Computed values

Compound  System  Functional  Remark  Adsorption energy (negative if bound) [eV]
SiH(CH$_{3}$)$_{3}$ on acac-precovered Ru(0001) (2.5 acac/nm²)  1.59 nm² cell, acac: acetylacetonate  rev-vdW-DF2  this method missed its lab check on clean surfaces  -0.45